DFT results

* SnO (space group P31c), (10-11) surface: r²SCAN+rVV10 surface energy γ 0.49 J m-2
* Ni3SiTa2 (space group P63/mmc, #194), (11-20) slab: r2SCAN meta-GGA work function φ 4.63 eV
* HfN4Sc3 (space group Pm-3m, #221), spin-orbit: if heavy: Ziman's formula (on r²SCAN's electron-phonon coupling, with PBEsol's spin-orbit correction) r2SCAN phonon-limited temperature coefficient of resistivity α at 300 K with any correction for spin-orbit coupling 0.515 % per K
* CaCu2Si2 (space group I4/mmm, #139), spin-orbit: if heavy: r2SCAN meta-GGA r2SCAN resistivity of a square wire of width 8 nm at 300 K, including any spin-orbit correction 17.4 μΩ cm
* Nb3Si2 (space group P4/mbm, #127): r2SCAN meta-GGA minimum over directions of the phonon-limited resistivity ρ at 300 K (r2SCAN, with SOC correction if any) 36.54 μΩ cm
* HfTiO4 (space group I41/a), no spin: r2SCAN meta-GGA calculated min. direct gap 3.82 eV
* CaO6Ta3 (space group Immm, #71): r2SCAN meta-GGA B_0 204 GPa
* In4B9Se9 (space group P-1): r2SCAN meta-GGA B_0 11 GPa